DFT results

Calculations on P on Si's site next to interstitial F in 4H-SiC (P63mc) (4H polytype, charge 0, on the Si site with 4 C at 1.88 to 1.89 Å, atom: P with 4 C at 1.82 to 1.85 Å, part of the defect) with r²SCAN yield a Bader charge of P (ground state) of 2.16 e.